## Ti$_{4}$AlO$_{2}$S in P$\bar{6}$m2, hexagonal
hybrid DFT (HSE06) results
theoretical electronic band gap: 0.0 eV

## CaZnW2O8 in I-4
HISS results
theoretical electronic band gap: 5.2 eV

## La3MgN in P4/mmm, on the lattice of La3ZnN
hybrid DFT (HSE06) results
theoretical electronic band gap: 0.0 eV

## YAuNiGe$_{2}$ in I$\bar{4}$m2, tetragonal, keeping the YCuNiGe$_{2}$ lattice
HSE03 results
theoretical electronic band gap: 0.0 eV

## Ag$_{3}$Ga in Pm$\bar{3}$m, cubic, -1.6% isotropic strain within the (111) plane
hybrid DFT (HSE06) results
theoretical electronic band gap: 0.0 eV

## V$_{5}$Mo in P$\bar{3}$m1, trigonal, +2.4% isotropic strain within the (0001) plane
HISS results
remark: doubtful: it relaxed to a cell whose proportions differ from the given one's by over 8%
theoretical electronic band gap: 0.0 eV

## Hf3SSe4Te in P3m1
r²SCAN+D3(BJ) results
theoretical electronic band gap: 0.0 eV

## RbNa2P in Fm-3m
hybrid DFT (HSE06) results
theoretical electronic band gap: 1.6 eV

## Zr$_{3}$Ti$_{3}$Ge$_{2}$Si in P$\bar{6}$2m, hexagonal
OFR2 results
theoretical electronic band gap: 0.0 eV

## Ru$_{2}$IrZn$_{6}$Pd$_{3}$ in Cmmm, orthorhombic
DFT (r2SCAN) results
theoretical electronic band gap: 0.0 eV

## ZrPd$_{2}$O$_{6}$ in P$\bar{3}$1m, trigonal, +1% [1$\bar{1}$00] uniaxial strain
ωB97X results
remark: doubtful: the k-points may have missed a band edge, or a crossing of bands
theoretical electronic band gap: 7.7 eV

## PbCdSSe in P6$_{3}$mc, hexagonal
AM05 results
theoretical electronic band gap: 1.1 eV

## Mg$_{3}$ZnO$_{4}$ in Pmmm, orthorhombic, +2.4% isotropic strain within the (001) plane
PBEsol+D3(BJ) results
theoretical electronic band gap: 2.8 eV

## AuAg$_{2}$Sn$_{2}$Sb in R$\bar{3}$m, rhombohedral
HSEsol results
theoretical electronic band gap: 0.0 eV

## CsNO$_{3}$ in Pmmn, orthorhombic, +1% isotropic strain within the (100) plane
DFT-PBEsol results
theoretical electronic band gap: 3.2 eV

## TiMoN$_{2}$ in I4$_{1}$/amd, tetragonal, keeping the TiNbN$_{2}$ lattice
PBEsol+DMFT results
theoretical electronic band gap: 0.0 eV

## Ga2Al5P7 in R3m, on the lattice of Ga2Al5As7
DD-RSH-CAM+SOC results
theoretical electronic band gap: 2.4 eV

## Cu6TaVTe8 in P-4m2
SCAN results
theoretical electronic band gap: 0.8 eV

## PtSn$_{2}$ in I4/mcm, tetragonal
r²SCAN+rVV10 results
theoretical electronic band gap: 0.0 eV

## SrCaMgPSb in Cmc2$_{1}$, orthorhombic
r²SCAN+D3(BJ)-ATM+SOC results
theoretical electronic band gap: 1.2 eV

## HfZr$_{4}$Ag in P4/mmm, tetragonal
LDA (VWN) results
theoretical electronic band gap: 0.0 eV

## RhCoPd$_{2}$As$_{2}$ in P$\bar{4}$m2, tetragonal
HISS results
theoretical electronic band gap: 0.0 eV

## BaAuAgGe$_{2}$ in I$\bar{4}$m2, tetragonal
HSE03 results
theoretical electronic band gap: 0.0 eV

## Pb$_{2}$SnBr$_{6}$ in R$\bar{3}$m, rhombohedral, at a pressure of 3 GPa
RS-DDH results
theoretical electronic band gap: 3.0 eV